First-principles data

## zincite (zinc monoxide), copper-nitrogen pair (Cu$_\text{Zn}$–N$_\text{O}$), charge -1, spin 1/2, about C3v symmetry, nucleus: Zn with 4 O at 1.95 to 1.98 Å, 3.25 Å from the atom with the most spin, mean of 3 alike
HSE06 results
C$_Q$(⁶⁷Zn): -2.92 MHz
nuclear quadrupole coupling asymmetry η: 0.04
∫(ρ↑ − ρ↓) dV over the atom's Voronoi cell: 0.002 electrons
PAW-sphere p spin population of the atom: 0.001 electrons
d-orbital spin population in the atom's PAW sphere: 0.001 electrons